Computed values

C in an interstitial site at the coincidence boundary between TiSi2(001) (C54 phase) and TiN(111) (N-terminated), solute coverage of one atom per 1.38 nm², surface unit cells matched 7:19, relative rotation 4.2°, -3.1% and -3.6% strain on TiN, a < b < c setting
functional: RPBE
remark: not checked against measurements; an idealized interface, with no sites tried inside the TiN
segregation energy of the most favorable segregation site, with respect to an interstitial site in bulk TiSi2 (negative for binding): -1.73 eV